compound; case; functional; electronic energy of the quartet relative to the doublet [eV]
gaseous PtOBr2⁺; doublet, cation of: dibromooxoplatinum; PBE0-D3(BJ)//ωB97X-D3(BJ); 0.50